- a-InGaZnO4, Ga atom (bonded to 4 O; 3.91 Å from the defect) at an O vacancy (charge +2; the missing O was bonded to 2 Ga and 1 Zn; nearest metals Ga at 2.3 Å, Zn at 2.6 Å, Ga at 3.0 Å, Ga at 3.4 Å and Zn at 3.4 Å): LAK on r2SCAN geometries (remark: such values missed their lab check; a learned potential made the glass; the sign means little, as η is near 1) NQCC C_Q for Ga-71 9.0 MHz